| formula | theory | remark | computed lower sheet's gap [eV] | computed upper sheet's gap [eV] |
|---|---|---|---|---|
| vertical ZrNBr/MoO3 heterostructure of monolayers | HSE06 with r2SCAN's spin-orbit shift | unreliable, as it has next to no gap | 3.04 | 2.58 |
| MoS2 on ZrSe2 | HSE06 with r2SCAN's spin-orbit shift | - | 1.08 | 2.07 |
| vertical SiH/SnSe2 heterostructure of monolayers | HSE06 with r2SCAN's spin-orbit shift | unreliable, as it has next to no gap | 1.45 | 2.91 |
| vertical MoSe2/PtTeS heterostructure of monolayers | HSE06 with r2SCAN's spin-orbit shift | - | 1.23 | 1.79 |